Calculated properties

r2SCAN+rVV10 run on Ce4AsS3 (I4/mmm) (remark: the magnetic order is undecided) finished: net spin moment = 0.0 μB per atom
HSE06 run on CsAlTe3 (P21/c) finished: calculated minimum direct energy gap = 2.24 eV, calculated band gap in the presence of spin-orbit coupling = 2.09 eV
r2SCAN run on CrB-type ScSi (#63) finished: surface energy of the most stable facet and termination = 1.21 J m⁻², work function Φ for the most stable facet and termination = 2.57 eV
r2SCAN+rVV10 run on Heusler Ni2NbGa (Fm-3m), (311) surface, no spin finished: work function φ = 4.5 eV
optB86b-vdW run on trigonal CrSe₂ (#164) (remark: the magnetic order is undecided) finished: net spin moment = 0.7 μB per atom
r2SCAN run on LiNi2Ga (I4/mmm) finished: shear modulus of elasticity = 64 GPa, modulus of elasticity = 165 GPa
r2SCAN+rVV10 run on orthorhombic CdYCsSe₃(1 3 0) surface (#63) finished: E_surf = 0.4 J m⁻²
r2SCANh run on monoclinic Ga₈Cd₁₆Ag₇KS₃₂ (#8), nonmagnetic calculation finished: E_form = -0.8 eV/atom
r2SCAN run on triclinic RuTe₈S₇O₃₂ (#1) finished: volume = 15 Å³ per atom
r2SCAN run on trigonal Mo₄Ta₃Ti₂ (#164) finished: elongation of the equilibrium crystal shape = 1.02, flatness of the equilibrium crystal shape = 1, average surface energy of the equilibrium crystal shape = 2.66 J m⁻², energy of formation of a 5 nm nanocrystal = 0.224 eV/atom, particle sphericity from the Wulff construction = 0.96
r2SCAN+rVV10 run on Y7HgS5 (Cmcm) finished: net spin moment = 0.0 μB per atom
G0W0 from r2SCAN run on monoclinic Ba₂CN₂I₂ (#12) finished: calculated difference between the direct and fundamental G0W0 band gaps without excitonic effects = 0.18 eV
r2SCAN run on trigonal Ir₃Si₂(10-13) surface (#164) finished: work function φ = 5.1 eV
r2SCAN run on cubic InTi₃N (#221) finished: E_form = -1.0 eV/atom
r2SCAN+rVV10 run on cubic CrBe₇Cd₂₄Se₃₂ (#215) finished: E_form = -0.7 eV/atom
r2SCAN run on Zr7TaN8 (Fm-3m) finished: K0 = 274 GPa